Calculations on Fe2CoCu (space group P2/m) with LDA (VWN) yield a net magnetic moment of 1.62 μB per atom. Calculations on Y2GaVO7 (space group Cm) (-0.75% uniaxial strain along [010]) with DFT-PBEsol yield an energy relative to the unstrained cell of 0.210 meV/atom and a uniaxial stress, positive in tension of -0.506 GPa. Calculations on Sc2S2Se (space group P-3m1) with PBE+D3(BJ) (remark: without LO-TO splitting) yield a highest zone-center phonon frequency of 368 cm⁻¹. With DFT-PBE, we obtain for m-hafnium dioxide (+2% [010] uniaxial strain) a mean transverse strain of -0.782 %. With PBE0, we obtain for ScInGa2O6 (space group R3) (+1.5% biaxial strain in the (0001) plane, other dimensions held) a calculated band gap of 4.90 eV. Calculations on VAl (space group P-6m2) with WC yield a density of states within about 0.2 eV of the Fermi level of 0.697 states/eV per atom and a mean Fermi velocity of 3.609 10⁵ m/s. Calculations on Cd2SeSO8 (space group Pm) (+2% biaxial (001) strain at constant perpendicular cell length) with DFT-PBE yield an energy relative to the unstrained cell of 3.470 meV/atom and a mean in-plane stress, positive in tension of 2.359 GPa. Calculations on InGa2AlO6 (space group Cm) with DFT (r2SCAN) yield a hole mass (harmonic mean over directions) of 5.657 m_e. Calculations on In2GaAlN4 (space group Pm) (+1% uniaxial strain along [010]) with GLLB-SC yield a hole mass (harmonic mean over directions) of 0.480 m_e. With DFT (r2SCAN), we obtain for Sr2Mn2ZnSb3 (space group I4mm) a calculated band gap of 0.00 eV. With MACE-MPA-0 (machine-learned potential), we obtain for KCo2Mg9 (space group P6/mmm) a formation energy of 0.11 eV per atom. Calculations on NiAgIn (space group P3m1) (-1% [1-100] uniaxial strain) with DFT-PBE yield a density of states within about 0.2 eV of the Fermi level of 0.493 states/eV per atom.